At the PET-MAD-S 1.6 (machine-learned potential) level, ordered AlAs0.6Sb0.4 (space group Imm2) (remark: without LO-TO splitting) shows a highest zone-center phonon of 356 cm⁻¹.